Compound & Symmetry & Method & Bandgap calculated with the PBE0 hybrid functional [eV] \\
\hline
LaBiO$_{3}$ & #12 & PBE0 & 2.56 \\
BeAl$_{10}$Si$_{5}$C$_{4}$N$_{12}$ & #156 & PBE0 & 5.02 \\